First-principles data

Crystal  Symmetry  Theory  Remark  RbCdF3–RbHgF3 mixing energy (Pm-3m endmembers as reference) [meV/atom]
HgCdRb2F6  Fm-3m  RPBE  doubtful: the cell and its end members may not have kept one structure  -2.256